Calculated properties

[r²SCAN+rVV10] Fr2NaAmBr6 [Fm-3m]: Am 6d orbital occupancy per atom = 2.0, Am 5f orbital occupancy per atom = 6.3, occupied Am 5f band center relative to the valence band maximum = -0.74 eV, Br 4p orbital occupancy per atom = 5.5, occupied Br 4p band center relative to the valence band maximum = -2.00 eV
[r2SCAN] Ag2ZnF8 [P21/c]: Ag 4d orbital occupancy per atom = 8.9, occupied Ag 4d band center relative to the valence band maximum = -3.05 eV, Zn 3d orbital occupancy per atom = 9.9, occupied Zn 3d band center relative to the valence band maximum = -3.18 eV, F 2p orbital occupancy per atom = 5.6, occupied F 2p band center relative to the valence band maximum = -2.46 eV
[r2SCAN] Nb3In [Pm-3n]: Nb 4d orbital occupancy per atom = 4.3, niobium 4d band centre (filled states only, Fermi level at zero) = -1.75 eV, In 5s orbital occupancy per atom = 1.0, indium 5s band centre (filled states only, Fermi level at zero) = -6.51 eV, In 5p orbital occupancy per atom = 2.3, indium 5p band centre (filled states only, Fermi level at zero) = -2.61 eV
[r2SCAN] TiCrRuAl [F-43m]: Al 3p orbital occupancy per atom = 2.5, occupied Al 3p band center relative to the valence band maximum = -3.24 eV
[r2SCAN] Sr2AlPaO6 [#14]: O 2p orbital occupancy per atom = 4.9, occupied O 2p band center relative to the valence band maximum = -1.78 eV
[r2SCAN] Ag5Ga2Al4 [#12]: Ag 4d orbital occupancy per atom = 9.8, silver 4d band centre (filled states only, Fermi level at zero) = -5.47 eV, Ga 4s orbital occupancy per atom = 1.3, gallium 4s band centre (filled states only, Fermi level at zero) = -5.83 eV, Ga 4p orbital occupancy per atom = 2.1, gallium 4p band centre (filled states only, Fermi level at zero) = -3.44 eV
[r²SCAN+rVV10] C6H8Cl2CuN4 [#2]: Cu 3d orbital occupancy per atom = 9.3, occupied Cu 3d band center relative to the valence band maximum = -2.14 eV, C 2p orbital occupancy per atom = 2.9, occupied C 2p band center relative to the valence band maximum = -4.95 eV, N 2p orbital occupancy per atom = 3.4, occupied N 2p band center relative to the valence band maximum = -5.74 eV
[r²SCAN+U] TlCr2HfO8 [#13]: Hf 5d orbital occupancy per atom = 1.7, hafnium 5d band centre (filled states only, Fermi level at zero) = -5.52 eV, O 2p orbital occupancy per atom = 4.7, oxygen 2p band centre (filled states only, Fermi level at zero) = -4.52 eV